DFT results

SOGGA11-X predicts that the Ta_{In} defect in chalcopyrite CuInS2 (1 out of 8) has a calculated energy of the lowest unoccupied state relative to the highest occupied state of 2.013 eV, a total magnetization of the cell of 2 Bohr magnetons and a highest spin magnetic moment among all atomic sites of 1.283 Bohr magnetons.
PBEsol+DMFT gives the Lu_{Mn} defect in AlB2-type MnB2 (1 out of 8) a largest screened d-shell local moment in the paramagnetic phase of 2.039 Bohr magnetons and a largest instantaneous d-shell magnetic moment of 2.689 Bohr magnetons.
HSE06 gives the Mg_{Sr} defect in triclinic intermetallic Ba5Sr4Ca4 (space group P-1, No. 2) (1 out of 8) an energy of substitution of 0.21 eV.
r2SCAN+SOC predicts that Sb substituting for P in Ga2AlN2P (space group P63mc) (1 in 6) (remark: doubtful: it includes the strain energy of another functional's geometry) has an energy of substitution of 2.80 eV.
HSE06 gives Na2BaMgP2O8 (space group P-3) a calculated maximum bandgap in the neighbourhood of the Fermi energy of 7.092 eV and a calculated energy of the lowest unoccupied state relative to the highest occupied state of 7.092 eV.
HSE06 predicts that orthorhombic GaAl2As3 (gallium aluminum arsenide) (space group Pmn21, No. 31) has a calculated E_gap of 2.01 eV.
WC gives the (11-20) surface plane of trigonal InGeGaTe3 (space group P3m1, No. 156) (8.4 Å thick) a N(E) within ~0.2 eV of EF of 0.229 states/eV per atom.
HSE06 predicts that wolframite-type ScTaO4 (space group P2/c, No. 13) has a lattice parameter a of 4.801 Å, a unit-cell edge length b of 5.686 Å, a length of lattice vector c of 5.109 Å and an angle between the a and c axes of the conventional cell of 91.44 deg.
r2SCAN predicts that the (11-20) surface plane of trigonal Y2SSeH2 (space group P-3m1, No. 164) (7.5 Å thick) has an IP of 5.35 eV.
r2SCAN gives Se (space group Cmcm) a N(E) within ~0.2 eV of EF of 0.260 states/eV per atom.
HSE06 gives the Hf_{Nb} defect in palmierite-type Ba3Nb2O8 (1 out of 4) (remark: doubtful: it includes the strain energy of another functional's geometry) an energy of substitution of 2.64 eV.
HSE06 gives the (110) surface plane of orthorhombic intermetallic NbVMo3 (space group Cmcm, No. 63) (8.5 Å thick) a work function Φ of 4.17 eV.